| crystal | space group | case | method | average volume per atom [Å3/atom] |
|---|---|---|---|---|
| Hf3Ti3C4 | P3m1 | at 4 GPa | PET-OMAD-S (machine-learned potential) | 13 |
| tetragonal ZnSnO2 | P4mm | - | rev-vdW-DF2 | 17 |
| BaSrTi2O6 | Cm | -3% biaxial strain in the (001) plane | MACE-MPA-0 (machine-learned potential) | 13 |
| BiTaSe4 | P-6m2 | +1.5% biaxial strain in the (0001) plane | PBE+D3(BJ) | 25 |